Simulation summary

1. β-Si3N4(0001) with 6.0 OH and 6.0 NH per nm², reaction O-H* + HfCp2Me2 → O-Hf(C5H5)Me2* + CpH (HfCp2Me2 = bis(cyclopentadienyl)dimethylhafnium), 1.50 nm² cell: optB88-vdW//r2SCAN+rVV10 (remark: r2SCAN+rVV10 missed its lab check on barriers; the slab has a lower form) ETS − EIS, with the adsorbed state as initial state (IS) 1.59 eV, transition-state energy referenced to the reactants at infinite separation 0.79 eV
2. rutile SnO₂ [P4₂/mnm, no. 136], Ga substituting for Sn paired with an O vacancy, in its lowest form at each charge: HSE06 (remark: not checked against measurements) lowest principal elastic dipole moment at charge +1 and EF = Ev (positive sign: defect expands the lattice) -16.1 eV, P2 (principal elastic dipole components ordered P1 ≤ P2 ≤ P3, positive = expansive), q = +1, EF = E_VBM -3.0 eV, most positive principal value of the elastic dipole tensor for charge state +1, Fermi level pinned at the VBM (positive for an expansive defect) 6.7 eV
3. Ga in place of Zn at the 180° domain wall on (11-20) in wurtzite ZnO, the armchair inversion boundary, charge +1, one defect per 116 Å² of wall: HSE06 on r2SCAN+rVV10 geometries (remark: not checked against measurements; uncorrected for its images' field, which can attract the wall) defect-to-DW binding energy (positive means attraction) 0.030 eV, absolute energy difference between the two domains 0.004 eV
4. β-SiC, Te substituting for C, charge +1, 1 unpaired electron, no free-carrier scattering, 1e20 defects/cm³: r2SCAN + T-matrix and Boltzmann transport (remark: this method missed its lab check on dopants that give free carriers; the defect's scattering is probably a little low; leaves out scattering by the defect's spin or reorientation; may not be converged in the phonon mesh) κ_lat(200 K) 229 W m-1 K-1, κ_lat(400 K) 151 W m-1 K-1, κ_lat(600 K) 113 W m-1 K-1
5. m-ZrO₂(-111) fluorinated to 18.0 F per nm², reaction Zr* + 4 F* + 4 Hacac(g) → Zr vacancy + Zr(acac)4(g) + 4 HF(g) at a top Zr atom (originally bonded to already come out onto the surface, 6.4 Å from its site, and has 6 F), in a rebuilt form of the surface, 1.33 nm² cell: ωB97M-V//r2SCAN+rVV10 (remark: r2SCAN+rVV10 missed its lab check on which materials etch; the surface has many rebuilt forms, and lower ones may exist; the surface is metastable, as it has a lower form) ΔE_rxn per atom removed (overall reaction) 2.27 eV
6. WSi₂ [I4/mmm, no. 139], phosphorus atoms randomly occupying silicon lattice sites, 12.2 per 100 lattice sites, or 18% of the Si sites: r2SCAN on PBEsol geometries Fermi-level DOS per atom 0.21 states/(eV atom)
7. single Cu adatom on free-standing monolayer h-BN with an H-terminated six-atom ring vacancy (6 rim atoms, one H each): rev-vdW-DF2 on r2SCAN+rVV10 geometries (remark: the same calculation in r2SCAN+rVV10 missed its lab check) binding strength at the deepest site, measured from the isolated atom (positive if bound) 0.41 eV, ETS − E_free atom for penetration through the sheet 0.14 eV, energy at the global minimum site vs. adatom on the pristine sheet -0.06 eV, ETS for penetration vs. adatom on the pristine sheet 0.49 eV
8. rutile TiO₂ with 1 Ti replaced by Zn and 2 interstitial hydrogen in a supercell of 8 formula units, lowest arrangement found, stress-free, space group Cm, the ideal rutile cell's axes a ≤ b: PBEsol (remark: not checked against measurements; undoped rutile TiO2 comes out much too soft; includes local shifts around the defects) polar displacement parallel to a averaged over titanium sites 0.092 Å, average b-axis polar displacement of titanium atoms 0.040 Å, average polar displacement of Ti along c 0.000 Å, P_ion (formal charges) 14.5 μC cm⁻²